Crystal; Space group; Method; Electron effective mass [m_0]
CaCd₂ZnTe₄; R3m, No. 160; LDA; 0.10
LaMoN₃; Pmc2₁, No. 26; r2SCAN; 0.60